First-principles data

We ran r2SCAN on Ga₂Pt₃Si₄(1 0 1) surface (space group No. 59) and found that its surface energy γ is 1.0 J/m2. When Bi₈Ag₇TlF₃₂(1 0 1) surface (space group No. 123) is calculated with r2SCAN, the surface energy γ is 0.3 J/m2. When Y₂Si₃(1 3 1) surface (space group No. 63) is calculated with r2SCAN, the surface energy γ is 0.9 J/m2. We ran r2SCAN+rVV10 on Bi₂Cs₄O₅(0 2 1) surface (space group No. 12) (remark: perhaps lowered by a distortion) and found that its surface energy γ is 0.3 J/m2. We ran r2SCAN on the (11-22) surface of Pd3AgAu5 (space group P31m) and found that its surface energy γ is 1.2 J/m2. When the (021) surface of Pb2InTe2I (space group Cmcm) is calculated with r2SCAN+rVV10, the surface energy γ is 0.3 J/m2. We ran r2SCAN on the (10-11) surface of Ta2Co3Ga (space group P63/mmc) and found that its surface energy γ is 2.8 J/m2. We ran r2SCAN on the (101) surface of Hf2Ni (space group I4/mcm) (no spin) and found that its surface energy γ is 2.0 J/m2. We ran r2SCAN on Ru₄WSc₃(112̄3) surface (space group No. 166) and found that its surface energy γ is 2.5 J/m2. When MoLi₃NaO₅(0 1 0) surface (space group No. 2) is calculated with r2SCAN+U (remark: may be polar), the surface energy γ is 0.9 J/m2. We ran r2SCAN on ReMo₂Ti₂ScCu₁₂Cs₆Te₈Se₁₂S₄(0 1 0) surface (space group No. 5) and found that its surface energy γ is 0.3 J/m2. We ran r2SCAN on Mo₇Hf(2 0 1̄) surface (space group No. 12) and found that its surface energy γ is 3.1 J/m2. We ran r2SCAN on Be₄Pt₈Zr(1 0 0) surface (space group No. 139) and found that its surface energy γ is 1.8 J/m2. When Ga₂Te₂S(0 1 0) surface (space group No. 9) is calculated with r2SCAN+rVV10, the surface energy γ is 0.4 J/m2. We ran r2SCAN+rVV10 on In₂NaSbN₄(2 1 0) surface (space group No. 31) (remark: may be polar) and found that its surface energy γ is 1.3 J/m2. When Zn₂CuNi(0 1 0) surface (space group No. 59) (spin-restricted) is calculated with r2SCAN, the surface energy γ is 1.4 J/m2. When Ga₂Hg₂Ni₃(0 0 1) surface (space group No. 139) (spin-restricted) is calculated with r2SCAN, the surface energy γ is 0.6 J/m2. We ran r2SCAN on OsWSi(3 3 1) surface (space group No. 216) and found that its surface energy γ is 2.9 J/m2. When Sr₇Ge₂S₆(1 1 0) surface (space group No. 42) is calculated with r2SCAN, the surface energy γ is 0.3 J/m2. We ran r2SCAN+U on Fe₁₄Ca₄O₂₅(112̄0) surface (space group No. 155) and found that its surface energy γ is 1.0 J/m2. We ran r2SCAN on Ga₂Nd₂SrO₇(0 1 1) surface (space group No. 14) and found that its surface energy γ is 1.0 J/m2. We ran r2SCAN+D4 on Nb₂S(0 1 0) surface (space group No. 42) and found that its surface energy γ is 1.7 J/m2. We ran r2SCAN on the (100) surface of Mg9W12(OH)2S24Br16 (space group C2) and found that its surface energy γ is 0.9 J/m2. We ran r2SCAN+U+rVV10 on TiVO₅H(1 1 1̄) surface (space group No. 9) and found that its surface energy γ is 0.7 J/m2.